Tm-substituted m-phase ZrO2 (P21/c) with a Tm cation fraction of 6.25% and a compensating O-vacancy fraction of 1.56%, stress-free, Zr30Tm2O63 SQS supercell, one configuration / r2SCAN+rVV10 / mean Z* of Tm: 3.87 e / mean Z* of Zr: 5.27 e / mean Z* of O: -2.63 e